Computed values

crystal; symmetry; functional; result
SrYAgSe3; Cmcm; HSE06; volume 25.8 Å³/atom
Zn5LaP; P4/mmm; BEEF-vdW; E_form -0.04 eV/atom